compound, space group, system, theory, remark, result
4H-SiC, P63mc, "Be on Si's site next to Cl on C's site, 4H polytype, charge +1, on the C site with 4 Si at 1.89 Å and the Si site with 4 C at 1.89 to 1.90 Å, atom: C with 1 Be at 1.80 Å and 3 Si at 1.85 Å, 1.8 Å from the defect", HSE06 ΔSCF on r2SCAN geometries, such values missed their lab check, core-level C 1s binding-energy shift (relative to the same site in the perfect crystal) -0.50 eV; core-level C 1s binding-energy shift (relative to the mean over C's sites in the perfect crystal) -0.47 eV
a-Ta2O5 (4.7 OH/nm²), -, "C atom (in C3H8AlO2; bonded to 3 H and C; one of 2 alike) of the adsorbed product of the step O-AlMe(OiPr)* + H2O → O-Al(OH)(OiPr)* + CH4 (earlier: AlMe2(OiPr) monomer binds at O-H and loses Me as CH4), surface coverage 0.79 nm⁻²", HSE06 ΔSCF on r2SCAN+rVV10 geometries, "not checked against measurements; one small patch, and a learned potential made the glass; the surface is metastable, as it has a lower form; the product may have lower forms", core-level C 1s binding-energy shift (relative to C bonded to 3 H and C in gaseous AlMe2(OiPr)) -1.10 eV